* Te2As2S (P-1), 2D sheet, 1 monolayer: PET-OMat-S (machine-learned potential) (remark: doubtful: it includes the strain energy of another functional's geometry) formation energy -0.01 eV/atom
* GaIn3P2Sb2 (R3m): HSE06 (remark: doubtful: it includes the strain energy of another functional's geometry) formation energy -0.25 eV/atom
* hafnium digermanide (HfGe2) (P6222): PET-OMAD-S (machine-learned potential) formation energy -0.53 eV/atom
* Mo5V4 (I4/mmm): vdW-DF-cx (remark: doubtful: it includes the strain energy of another functional's geometry) formation energy -0.13 eV/atom
* MoNbS2Se2 (Imm2): HSE06 (remark: doubtful: it includes the strain energy of another functional's geometry) formation energy -0.94 eV/atom
* InScN2 (Pmc21): PBEsol formation energy -0.89 eV/atom
* LaMg8 (I4/mmm): r²SCAN formation energy -0.03 eV/atom
* Zn2IrGe (P63/mmc): r2SCAN+rVV10 (remark: doubtful: it includes the strain energy of another functional's geometry) formation energy -0.28 eV/atom
* BiAgBaTe3 (P21/m): PBEsol formation energy -0.71 eV/atom
* Ga3N2P (C2): PBEsol formation energy -0.40 eV/atom
* Ga3In3SSe5 (Cm): LDA (remark: doubtful: it includes the strain energy of another functional's geometry) formation energy -0.53 eV/atom
* Ga2CdZnCu2S6 (P1): PET-OMat-S (machine-learned potential) formation energy -0.61 eV/atom
* ZrSc5Sb6 (C2/m): LDA (remark: doubtful: it includes the strain energy of another functional's geometry) formation energy -0.96 eV/atom
* InScO3 (R-3): MACE-MPA-0+D3(BJ) (machine-learned potential) formation energy -2.67 eV/atom
* MoWZrN2 (Cc): HSE06 (remark: doubtful: it includes the strain energy of another functional's geometry) formation energy -0.66 eV/atom
* TlCs4Cl5 (I4): r²SCAN formation energy -2.03 eV/atom
* Ni4MnSi2Ge4 (I-42m): MACE-MPA-0 (machine-learned potential) formation energy -0.18 eV/atom
* Sn3Ba2O8 (C2/m): HSE06 formation energy -2.11 eV/atom
* Zr3Hf2S7Se3 (Cm): r2SCAN+rVV10 formation energy -1.78 eV/atom
* BaPt (P63/mmc): LDA formation energy -0.74 eV/atom
* GaCa5 (P4/mmm): PBEsol formation energy -0.15 eV/atom
* GaAgCs2Cl6 (Fm-3m): vdW-DF3-opt2 (remark: doubtful: it includes the strain energy of another functional's geometry) formation energy -1.56 eV/atom
* MnPdS2 (R-3m): HSE06 (remark: doubtful: it includes the strain energy of another functional's geometry) formation energy -0.49 eV/atom
* SnGe3Si3 (R3m): PBEsol formation energy 0.07 eV/atom